DFT results

| crystal | space group | case | method | density of states within about 0.2 eV of the Fermi level [states/eV per atom] |
|---|---|---|---|---|
| PtSTe | P-6m2 | on the lattice of TaSTe | r²SCAN+rVV10 | 0.572 |